DFT results

According to hybrid DFT (HSE06), an O vacancy near the interface of SiO2 on GaN(1-100) (5.4 Å into the amorphous SiO2 from interface 1, at a site bonded to 2 Si) (remark: one site in one model; a metastable level; this method missed its lab check) has a transition level above valence band of amorphous SiO2 (+1/0) of 1.21 eV and a transition level below conduction band of amorphous SiO2 (+1/0) of 6.26 eV.

According to hybrid DFT (HSE06), a Si vacancy near the SiO₂/Si₀.₇₅Ge₀.₂₅(110) interface (Si₀.₇₅Ge₀.₂₅ strained to Si) (in the Si₀.₇₅Ge₀.₂₅, 4.7 Å away from interface 1, site bonded to 1 germanium and 3 silicon atoms) (remark: one site in one model; this method missed its lab check) has a transition level above valence band of amorphous SiO2 (-1/-2) of 4.67 eV and a transition level below conduction band of amorphous SiO2 (-1/-2) of 2.80 eV.

At the hybrid DFT (HSE06) level, an Al vacancy near the interface of SiO₂ on the polar faces of Al₀.₂₅Ga₀.₇₅N (1.4 Å into the Al₀.₂₅Ga₀.₇₅N from interface 2 (N-face (000-1) Al₀.₂₅Ga₀.₇₅N against SiO₂), site bonded to 4 N) (remark: one site in one model; the defect moves or rebonds away from this site; includes a wider rearrangement of the stack; not converged with the cell's size; this method missed its lab check) shows a transition level above valence band of amorphous SiO2 (+2/+1) of 2.14 eV and a transition level below conduction band of amorphous SiO2 (+2/+1) of 5.33 eV.

According to hybrid DFT (HSE06), interstitial oxygen near the interfaces of SiO₂ on the polar basal faces of 4H-SiC (SiO₂/4H-SiC interface 2 (C face, (000-1)), 4.9 Å into the 4H-SiC, bonded to 1 C and 2 Si for q = +2, to 3 Si for q = -2) (remark: one site in one model; this method missed its lab check) has a transition level above valence band of amorphous SiO2 (0/-2) of 5.23 eV and a transition level below conduction band of amorphous SiO2 (0/-2) of 2.25 eV.